Calculated properties

trigonal S2 Se2 Sn1 W1 (P3m1) | DFT (LDA) (remark: doubtful: it includes the strain energy of another functional's geometry) | formation energy -0.4 eV/atom
L12 Fe3Ni (Pm-3m), ε = +1% along [001], all other strain components zero | DFT-PBE | electronic density of states near the Fermi level (within about 0.2 eV) 1.292 states/eV per atom | avg. Fermi velocity vF 2.793 10⁵ m/s | spin polarisation near the Fermi level -12.20 % | max. atomic spin moment ms 2.232 μ_B